First-principles data

According to RPBE//rev-vdW-DF2, the decomposition of NH3* to NH2* + H* on the (0001) surface of ruthenium precovered with ethylbenzene at 1.3 molecules per square nanometer (1.59 nm² cell, PhEt: ethylbenzene) (remark: not checked against measurements) has a reaction energy at infinite separation of the adsorbed species of -0.02 eV.
According to rev-vdW-DF2, MoOF3* → MoF3* + O* on Mo(111) (remark: this method puts whole depositions too far uphill) has a reaction energy at infinite separation of the adsorbed species of -0.40 eV.